Simulation summary

- Sc2Ni4Cu2Ga5 (space group Pm-3, No. 200): r²SCAN mass density 7.47 g/cc, energy relative to competing phases 14 meV/atom, cohesive energy of the solid 4.24 eV per atom, electronic density of states at the Fermi level N(E_F) 0.54 per eV per atom